First-principles data

- cubic Ga3AlP4 (P-43m), Fe_i center, an ordered alloy: HSE06 hybrid DFT (remark: a lower state may be missing; this method missed its lab check on levels) emission width at 300 K (electron capture at charge +2) 0.22 eV
- cubic InAl3P4 (P-43m), Au_Al center, an ordered alloy: DD-RSH-CAM emission width at 300 K (hole capture at charge -2) 0.25 eV
- monoclinic Al7BN8 (Cm), Fe_Al center, an ordered alloy, on the 4b site with 4 N neighbours at a mean 1.90 Å: HSE06 hybrid DFT (remark: this method missed its lab check on levels) emission width at 300 K (hole capture at charge -1) 0.60 eV
- InAl7N8 (Cm), Pt on In's site, an ordered alloy: DD-RSH-CAM emission width at 300 K (hole capture at charge -1) 0.56 eV
- tetragonal Al2SbAs (P-4m2), Ti_Al center, an ordered alloy: DD-RSH-CAM (remark: this method missed its lab check on levels) emission width at 300 K (hole capture at charge -1) 0.21 eV
- cubic Zn4SeS3 (P-43m), Ru_i center, an ordered alloy: HSE06 hybrid DFT (remark: a lower state may be missing; this method missed its lab check on levels) emission width at 300 K (electron capture at charge +2) 0.40 eV
- aluminum antimonide, vanadium at the Al position: DD-RSH-CAM (remark: this method missed its lab check on levels) emission width at 300 K (electron capture at charge 0) 0.23 eV
- B-niobium pentoxide (C2/c), Ir_Nb center: HSE06 hybrid DFT (remark: a charge may not be stable) emission width at 300 K (hole capture at charge -1) 0.66 eV
- orthorhombic tantalum(V) nitride, Mn_Ta center, on the 8f site with 6 N neighbours at a mean 2.09 Å: HSE06 hybrid DFT (remark: a lower state may be missing; this method missed its lab check on levels) emission width at 300 K (hole capture at charge -2) 0.52 eV
- MgZn7Se8 (F-43m), Si on Se's site, an ordered alloy, on the 16e site with 4 Zn neighbours at a mean 2.47 Å: DD-RSH-CAM emission width at 300 K (hole capture at charge -1) 0.36 eV
- magnesium aluminate spinel, Ni_Al center: DD-RSH-CAM (remark: this method missed its lab check on levels) emission width at 300 K (electron capture at charge 0) 0.79 eV
- tetragonal zirconia, Be_Zr center: DD-RSH-CAM emission width at 300 K (electron capture at charge +3) 0.96 eV
- GaAl3P4 (P-43m), Cr on Al's site, an ordered alloy: HSE06 hybrid DFT (remark: this method missed its lab check on levels) emission width at 300 K (hole capture at charge -1) 0.27 eV
- orthorhombic silicon carbodiimide nitride (Aea2), Bi_C center: DD-RSH-CAM (remark: this method missed its lab check on levels) emission width at 300 K (electron capture at charge 0) 0.65 eV
- 1T-hafnium disulfide (P-3m1), Ag_Hf center: DD-RSH-CAM (remark: a lower state may be missing) emission width at 300 K (electron capture at charge -1) 0.39 eV
- rhombohedral yttrium oxyfluoride, Cr_Y center: DD-RSH-CAM (remark: this method missed its lab check on levels) emission width at 300 K (hole capture at charge -1) 0.92 eV
- zinc-blende cadmium sulfide (F-43m), Ir_Cd center: DD-RSH-CAM emission width at 300 K (electron capture at charge +1) 0.42 eV
- MgZnO2 (Pmc21), Na on Zn's site, an ordered alloy: HSE06 hybrid DFT (remark: not checked against measurements) emission width at 300 K (electron capture at charge 0) 0.60 eV